DFT results

Task: estimate the PBE0-D3(BJ)//ωB97X-D3(BJ) result for electron-impact ion-pair formation from gas-phase WOF4 giving WF4⁺ and O⁻ (remark: not checked against measurements).
Answer: thermodynamic threshold (T = 0 K) 14.55 eV

Task: estimate the CCSD(T)//ωB97X-D3(BJ) result for the gas-phase dissociative ionization e⁻ + iPrCpH → C7H9 (SMILES C[CH]C1=CC=CC1) + CH3⁺ + 2 e⁻ (parent molecule: 1-isopropylcyclopentadiene).
Answer: thermodynamic threshold (T = 0 K) 12.73 eV

Q: What does B2GP-PLYP-D3(BJ)//ωB97X-D3(BJ) give for the gas-phase dissociative ionization e⁻ + Se(OEt) → Se + OEt⁺ (rearranged) + 2 e⁻ (remark: not checked against measurements)?
A: The thermodynamic threshold (T = 0 K) is 8.66 eV.

Q: What does CCSD(T)//ωB97X-D3(BJ) give for the gas-phase dissociative electron attachment e⁻ + Mg(OMe)2 → Mg(OMe) + OCH3⁻ (remark: not checked against measurements)?
A: The thermodynamic threshold (T = 0 K) is 2.63 eV.

Task: estimate the B2GP-PLYP-D3(BJ)//ωB97X-D3(BJ) result for the gas-phase dissociative ionization e⁻ + Ru(Me-amd)(CO)2 → Ru(Me-amd)(CO) + CO⁺ + 2 e⁻ (Me-amd: N,N'-dimethylacetamidinato) (remark: not checked against measurements).
Answer: thermodynamic threshold (T = 0 K) 16.51 eV

Q: What does ωB97M-V//ωB97X-D3(BJ) give for the gas-phase EI fragmentation GeCl3(NH2) + e⁻ → [GeCl2(NH2)]⁺ + Cl + 2e⁻ (remark: not checked against measurements)?
A: The thermodynamic threshold (T = 0 K) is 11.52 eV.

Q: What does B2GP-PLYP-D3(BJ)//ωB97X-D3(BJ) give for the gas-phase ion-pair formation e⁻ + TaF5(SMe2) → TaF5⁻ + Me2S⁺ + e⁻ (remark: not checked against measurements)?
A: The thermodynamic threshold (T = 0 K) is 8.50 eV.

Task: estimate the CCSD(T)//ωB97X-D3(BJ) result for the gas-phase dissociative electron attachment e⁻ + PH2(tBu) → PH2 + tBu⁻ (remark: not checked against measurements).
Answer: thermodynamic threshold (T = 0 K) 2.82 eV